Calculated properties

Task: estimate the r2SCAN+U result for Na₃₂Mn₇TiO₃₂ (space group P1) (remark: the magnetic order is undecided).
Answer: largest atomic moment 2.38 μB, magnetisation 0.25 T and lead of parallel spins over the best other order 0.0 meV per magnetic atom

Task: estimate the r2SCAN, against HSE06's band edges result for an interstitial hydrogen atom in AgHg₂GaS₄ (space group I4̄2m).
Answer: formation energy of interstitial H⁺ at the valence-band top 0.03 eV